Calculated properties

rev-vdW-DF2 gives the reaction Zr(CH3)* → Zr* + CH3* on Al-terminated D023-ZrAl3(110) (remark: this method puts whole depositions too far uphill) a reaction energy with each species adsorbed separately of 0.36 eV.
r2SCAN+rVV10//rev-vdW-DF2 predicts that the dissociation of adsorbed HCHO to adsorbed HCO and H on Rh(111) with 1.9 preadsorbed acetylacetonate ligands per nm² (1.57 nm² cell, acac: acetylacetonate) (remark: not checked against measurements; the slab's lower magnetic state isn't used) has a reaction energy with each species adsorbed separately of -0.43 eV.
r2SCAN+rVV10//rev-vdW-DF2 predicts that CHNH2* → CNH2* + H*, Al/Cu-terminated θ-CuAl2(101) (remark: not checked against measurements) has a reaction energy with each species adsorbed separately of 0.38 eV.
r2SCAN+rVV10//rev-vdW-DF2 gives the reaction Al(Me-amd)* → Al* + Me-amd* on Al-terminated NiAl(100) (Me-amd: N,N'-dimethylacetamidinate) (remark: this method puts whole depositions too far uphill) a reaction energy with each species adsorbed separately of -0.39 eV.
rev-vdW-DF2 gives H loss from adsorbed HCHO to give HCO* and H* on Mo(110) after preadsorption of 2.3 C5H5 per nm² (supercell area of 1.75 nm²) (remark: not checked against measurements) a reaction energy with each species adsorbed separately of -0.39 eV.
rev-vdW-DF2 predicts that CH3CH2CH2CH2* → CH3CH2CH2CH* + H* on Si-terminated TiSi(210) (b < c < a) (remark: not checked against measurements) has a reaction energy with each species adsorbed separately of -0.25 eV.
RPBE//r2SCAN+rVV10 gives the reaction CH2CH(CH3)2* → H* + CH2C(CH3)2(g) (β-hydride elimination; the group's β H atom goes to a surface Ge atom that is two bonds from its site) at the two atoms of one dimer (Ge-CH2CH(CH3)2 and Ge-H) on otherwise clean Si(001)-2×1, with its top layer of Ge (2.36 nm² cell) (remark: not checked against measurements; a state with two lone dangling bonds may have a lower, spin-polarized form) a reaction energy ΔE with the products at infinite separation of 1.09 eV, a surface reaction energy before desorption of the gaseous product of 0.94 eV and an energy of desorption of the volatile reaction product of 0.15 eV.
optB88-vdW//rev-vdW-DF2 predicts that the decomposition of HfF* to Hf* and F* on Si-terminated HfSi(210) (b < c < a) (remark: this method puts whole depositions too far uphill) has a reaction energy with each species adsorbed separately of 0.92 eV.
RPBE//rev-vdW-DF2 gives the reaction CN* → C* + N* on Al/Ru-terminated RuAl(110) (remark: not checked against measurements) a reaction energy with each species adsorbed separately of -0.47 eV.
rev-vdW-DF2 predicts that CH3CH2OH(a) → CH3CHOH(a) + H(a) on the Ru(0001) surface with a preadsorbed chlorine density of 5.9 atoms/nm² (supercell area of 1.02 nm²) (remark: not checked against measurements) has a reaction energy with each species adsorbed separately of 0.29 eV.
r2SCAN+rVV10//rev-vdW-DF2 predicts that CH3C(C)NCCH2(ads) → CH3CC(ads) + CH2CN(ads) on η2-phase CuAl(001), Al/Cu-terminated, Miller indices referred to axes b < c < a (remark: not checked against measurements) has a reaction energy with each species adsorbed separately of 0.11 eV.
r2SCAN+rVV10//rev-vdW-DF2 predicts that the reaction HCl* → Cl* + H* on Ni-terminated δ-Ni2Si(100) (axes b < a < c) precovered with 2.9 PF3 per nm² (supercell area of 1.05 nm²) (remark: not checked against measurements) has a reaction energy with each species adsorbed separately of -1.04 eV.
RPBE//rev-vdW-DF2 predicts that the elementary step CH2CHCH* + O* → CHCHCH* + OH* on Ir(100) (remark: not checked against measurements) has a reaction energy with each species adsorbed separately of -0.61 eV.
rev-vdW-DF2//r2SCAN+rVV10 gives the etch step (*Si)(*SiF)2SiF + F(g) → Si-F-Si, with the radical bridging the two atoms whose bond has parted (F• breaking the Si-Si chain bond) on Si(110) with a full layer of F, one on each top Si atom (1.25 nm² supercell) (remark: not checked against measurements; a structure isn't fully relaxed) a ΔE_rxn (separated reactants → product) of -3.04 eV.
RPBE//rev-vdW-DF2 gives the reaction Hf(NH3)(Cp)* → Hf(NH3)* + (Cp)* on Hf/N-terminated HfN(100) (remark: this method puts whole depositions too far uphill) a reaction energy with each species adsorbed separately of 0.83 eV.
optB88-vdW//rev-vdW-DF2 predicts that the reaction WO(C2H5)F3* → WO(C2H4)F3* + H* on W(110) (remark: this method puts whole depositions too far uphill) has a reaction energy with each species adsorbed separately of -0.69 eV.
rev-vdW-DF2//r2SCAN+rVV10 predicts that the reaction OMe* + H* → MeOH (ligand's removal by adsorbed hydrogen; following MeOH → OMe* + H*) on bare Co(0001) facet (0.84 nm² supercell) (remark: not checked against measurements) has a reaction energy with products at infinite separation of 1.31 eV, a surface reaction energy excluding product desorption of 0.75 eV and a desorption energy of the volatile product of 0.56 eV.
optB88-vdW//rev-vdW-DF2 predicts that the reaction [CH3][N]1[SiH2]2[N]([CH3])[C]12[CH3]* → [CH3][N]1[SiH]2[N]([CH3])[C]12[CH3]* + H* on Ni/Si-terminated NiSi(010) (axes b < a < c) (remark: not checked against measurements; a bond is so stretched that an adsorbate may be little more than its pieces; a pose with a barely broken bond is lower) has a reaction energy with each species adsorbed separately of -0.47 eV.
optB88-vdW//rev-vdW-DF2 predicts that dissociation of adsorbed SiH3CH3 into SiH2CH3* and H* on Si-terminated CoSi2(111) bearing 1.3 ⁱPr-amd per nm² (1.49 nm² cell, iPr-amd: N,N'-diisopropylacetamidinate) (remark: not checked against measurements) has a reaction energy with each species adsorbed separately of -0.51 eV.
ωB97M-V//r2SCAN+rVV10 predicts that the reaction O-H* + Co(iPr-amd)2 → O-Co(iPr-amd)* + HiPr-amd (first ligand exchange; iPr-amd = N,N'-diisopropylacetamidinato) on alpha-cristobalite SiO2 (101) surface, single silanol coverage 4.9 /nm² (1.63 nm² supercell) (remark: not checked against measurements) has an energy of the separated products relative to the separated reactants of -0.62 eV, an energy change from separated reactants to products still adsorbed on the surface of -2.07 eV and a desorption energy of the volatile product of 1.45 eV.
RPBE//rev-vdW-DF2 gives the reaction SiH2Cl2* → SiHCl2* + H* on Si-terminated NiSi2(111) precovered with 5.2 CH2CHCH2 per nm² (supercell area of 1.15 nm²) (remark: not checked against measurements; the surface itself rearranges; the layer has a lower arrangement that the search missed; the search may have missed a lower arrangement of the layer) a reaction energy with each species adsorbed separately of 0.91 eV.
optB88-vdW//rev-vdW-DF2 predicts that the dissociation step Al(CH3CH(CH2)CH3)F2_ads → Al(CH3CH(CH2)CH3)F_ads + F_ads at the Al-terminated (10-11) facet of Ni2Al3 (remark: this method puts whole depositions too far uphill) has a reaction energy with each species adsorbed separately of 0.42 eV.
optB88-vdW//rev-vdW-DF2 predicts that the reaction Si2H6* → 2 SiH3* on Si-terminated tetragonal WSi2(112) precovered with 4.0 N(CH3)2 per nm² (1.24 nm² cell) (remark: not checked against measurements) has a reaction energy with each species adsorbed separately of -0.61 eV.
r2SCAN+rVV10 predicts that the ligand transfer O* + BF3 → O-BF2* + F*, which hands F to a top Al atom (originally bonded to 3 O) on α-Al2O3 (0001), clean surface (1.37 nm² supercell) (remark: not checked against measurements; other bonds change too) has a ΔE_rxn (separated reactants → product) of -2.55 eV.